DFT results

| Compound | Case | Method | Remark | Theoretical band gap of the slab (before the kick) [eV] |
|---|---|---|---|---|
| rearranged form of α-cristobalite SiO2(101) with NH2 | recoil ejection of NH2 from the surface, kick along the outward normal to the group NH2 as a whole, which has 1 N-Si bond to the surface and whose N lies 0.89 Å below the highest atom, 1.63 nm² cell at 0 K | r2SCAN | on a coarse k-mesh that may miss the band edges | 5.65 |
| p(2×2)-reconstructed Si(100) slab (initially adsorbate-free, tilted dimers) with HCl added at an areal density of 0.8 nm⁻² | recoil ejection of Cl from the surface, kick along the outward normal to the Cl atom, which has 1 Cl-Si bond to the surface and is outermost, 1.18 nm² cell at 0 K | r2SCAN | on a coarse k-mesh that may miss the band edges | 0.63 |